Calculated properties

Within SevenNet-l3i5 (machine-learned potential), ScPt6Cd (space group P4/mmm) is found to have a volume of 16.4 Å³ per atom.

PdSi2 (space group #12) was studied in r2SCAN, where its volume equals 15.6 Å³ per atom.